First-principles data

SnPb₃Se₄ [Pmn2₁], neutral selenium vacancy (V_Se) (site 3 of 3), 32-atom cell, from the pure elements; PBEsol; formation energy: 2.2 eV
Ca2Zn4InGa3 [P-4m2], neutral Zn vacancy (site 1 of 3), 30-atom cell, from the pure elements; r2SCAN+rVV10; formation energy: 1.5 eV
Pt₂La₃ [R3̄], neutral antisite platinum on the lanthanum sublattice (Pt_La) (14-fold site), 30-atom cell, La-rich; r2SCAN+SOC (remark: doubtful: it includes the strain energy of another functional's geometry); formation energy: 1.7 eV
CsLiMgS2 [C2/m], neutral S vacancy (5-fold site), 30-atom cell, from the pure elements; vdW-DF2 (remark: doubtful: it includes the strain energy of another functional's geometry); formation energy: 4.8 eV
Pt₂TiTa₂Se₁₀ [P1], neutral platinum vacancy (V_Pt) (site 1 of 2), 30-atom cell, from the pure elements; r2SCAN+D3(BJ); formation energy: 2.5 eV
NbHf₂Ge [P4/mmm], neutral antisite germanium on the hafnium sublattice (Ge_Hf), 32-atom cell, from the pure elements; PBEsol; formation energy: 0.8 eV
SnCa₂GeTe₄ [P2/m], neutral antisite tellurium on the germanium sublattice (Te_Ge), 32-atom cell, from the pure elements; HSE06 (remark: doubtful: it includes the strain energy of another functional's geometry); formation energy: 1.4 eV
InSbSTe2 [P1], neutral Sb-on-S antisite (6-fold site), 30-atom cell, from the pure elements; PET-OMat-S+D3(BJ) (machine-learned potential); formation energy: 1.2 eV
Ta5VCN5 [P3m1], neutral C vacancy, 48-atom cell, from the pure elements; OFR2 (remark: doubtful: it includes the strain energy of another functional's geometry); formation energy: 2.0 eV
GaB₄P₅ [Imm2], neutral phosphorus vacancy (V_P) (next to 2 B and 2 Ga), 30-atom cell, from the pure elements; PBEsol; formation energy: 2.0 eV
ZnAgPd₃ [C2/m], neutral carbon interstitial (Cᵢ), 30-atom cell, from the pure elements; SevenNet-l3i5 (machine-learned potential); formation energy: 1.7 eV
GaPdMg [P6̄m2], neutral antisite gallium on the palladium sublattice (Ga_Pd), 36-atom cell, from the pure elements; rev-vdW-DF2 (remark: doubtful: it includes the strain energy of another functional's geometry); formation energy: 1.3 eV